Computed values

LDA run on wurtzite InSb (P63mc), (10-10) surface, 15.7 Å film finished: average nearest-neighbour interatomic distance = 2.777 Å, extent of the slab's atomic coordinates along the surface normal = 13.75 Å, shortest interatomic distance = 2.725 Å
PBE run on trigonal Al₃CuNi (P3m1), (112̄0) surface, film 8.2 angstroms in thickness finished: average nearest-neighbour interatomic distance = 2.425 Å, extent of the slab's atomic coordinates along the surface normal = 6.313 Å, shortest interatomic distance = 2.356 Å
r2SCAN run on orthorhombic GaInAl₂Te₃Se (Immm), (010) surface, film 11.7 angstroms in thickness finished: average nearest-neighbour interatomic distance = 2.800 Å, extent of the slab's atomic coordinates along the surface normal = 9.647 Å, shortest interatomic distance = 2.617 Å
PBEsol run on wurtzite InAs (P63mc), (10-10) surface, 11.2 Å film finished: average nearest-neighbour interatomic distance = 2.605 Å, extent of the slab's atomic coordinates along the surface normal = 9.291 Å, shortest interatomic distance = 2.551 Å